First-principles data

Crystal	Space group	System	Functional	Surface energy per unit area [J m-2]
NiSiTh	I4₁md, No. 109	(103)-oriented surface, nonmagnetic calculation	r²SCAN	1.62
Sb5Se5S2	C2/m	(001) surface	r²SCAN	0.10